Simulation summary

| Formula | Symmetry | Theory | Shear modulus [GPa] | Young's modulus [GPa] | Poisson ratio | Density [g/cm³] | Hydrostatic bulk modulus [GPa] | Universal anisotropy index |
|---|---|---|---|---|---|---|---|---|
| CuZnGaSe₃ | Cm | r2SCAN | 30.8 | 80.1 | 0.30 | 5.44 | 67.4 | 0.80 |
| La₆RhIr₂Pd | R3 | r2SCAN | 17.6 | 47.0 | 0.33 | 7.81 | 46.8 | 0.14 |
| ZnMnGeO4 | Pnma | r2SCAN+U | 47.7 | 127 | 0.33 | 5.19 | 125 | 0.42 |
| SrCaHf₂O₆ | Pmc2₁ | r2SCAN | 97.9 | 246 | 0.25 | 7.31 | 167 | 0.05 |
| Ba₆BiSb₂P | P2₁/c | r2SCAN+rVV10 | 9.0 | 24.1 | 0.34 | 4.79 | 24.0 | 1.1 |
| CaAgAs | Pnma | r2SCAN | 38.8 | 97.3 | 0.25 | 5.75 | 65.8 | 0.06 |
| C14 HoMg₂ | - | r2SCAN | 26.2 | 66.1 | 0.26 | 4.63 | 45.7 | 0.13 |
| LiAlCr₄Te₈ | F4̄3m | r2SCAN+rVV10 | 23.8 | 61.8 | 0.30 | 5.64 | 51.1 | 0.31 |
| Rb₃Al₂(PO₄)₃ | Cmc2₁ | r2SCAN | 21.3 | 53.3 | 0.25 | 3.02 | 30.9 | 1.3 |
| V₄Mo₂O₁₃ | P1 | r2SCAN+U | 49.2 | 119 | 0.21 | 4.25 | 66.3 | 0.47 |
| Pd₆PtAu | P4/mmm | r2SCAN | 52.1 | 143 | 0.37 | 14 | 189 | 0.68 |
| Sc₆NiAl₂ | P6̄2m | r2SCAN | 41.2 | 104 | 0.27 | 3.36 | 74.3 | 0.21 |
| La₂CoRu | P2₁/m | r2SCAN | 13.3 | 36.4 | 0.36 | 7.33 | 42.9 | 1.8 |
| TlSrVO₄ | P2₁2₁2₁ | r2SCAN | 32.0 | 82.3 | 0.29 | 6.08 | 64.6 | 0.10 |
| Ti3MoPt | Cmcm | r2SCAN | 85.8 | 222 | 0.29 | 9.26 | 180 | 0.20 |
| Ca₁₅NiIr₄O₂₄ | P2 | r2SCAN+U | 46.1 | 123 | 0.33 | 5.45 | 119 | 1.7 |
| CaMn₂Si₄O₁₂ | P1 | r2SCAN+U | 51.9 | 135 | 0.30 | 3.50 | 107 | 0.90 |
| MgIn₃ | I4/mmm | r2SCAN | 10.2 | 28.5 | 0.39 | 6.29 | 44.6 | 0.09 |
| Ca₃Pd | Pnma | r2SCAN | 13.7 | 35.3 | 0.29 | 2.99 | 27.6 | 0.59 |
| YHfZn₂ | P4/mmm | r2SCAN | 45.9 | 118 | 0.28 | 8.31 | 90.9 | 1.5 |
| CaCoTeO₆ | Cc | r2SCAN+U | 60.5 | 155 | 0.28 | 4.87 | 108 | 0.82 |
| Zr₅NbC₅ | C2/m | r2SCAN | 146 | 357 | 0.22 | 6.65 | 213 | 0.04 |
| Zr₄SnN₃ | P6₃/mmc | r2SCAN | 108 | 272 | 0.26 | 7.45 | 189 | 0.03 |
| TlCuAsO₄ | C2/c | r2SCAN | 14.6 | 36.5 | 0.25 | 6.01 | 19.0 | 2.3 |